Q: What does hybrid DFT (HSE06) give for BaCa2CuF8 (P-1)?
A: The theoretical band gap is 5.49 eV.

Task: estimate the hybrid DFT (HSE06) result for Cr5LiTe8 (F-43m).
Answer: theoretical band gap 0.00 eV

Task: estimate the hybrid DFT (HSE06) result for MgNiSn (Pnma).
Answer: theoretical band gap 0.00 eV

Q: What does hybrid DFT (HSE06) give for BiLa6Sb3As2 (C2/m)?
A: The theoretical band gap is 0.00 eV.

Task: estimate the r2SCAN+rVV10 result for UY3Li4Te8 (R-3m).
Answer: theoretical band gap 0.25 eV

Task: estimate the hybrid DFT (HSE06) result for TlZnCrF6 (P312).
Answer: theoretical band gap 5.12 eV

Q: What does hybrid DFT (HSE06) give for Rb2KInSb2 (Ibam)?
A: The theoretical band gap is 1.40 eV.

Q: What does hybrid DFT (HSE06) give for tetragonal AgTmTe2 (remark: 4f levels left out)?
A: The theoretical band gap is 1.40 eV.